DFT-HSE06 run on monoclinic MgSi₁₆As₂₀ [C2/m] finished: calculated least direct gap = 1.04 eV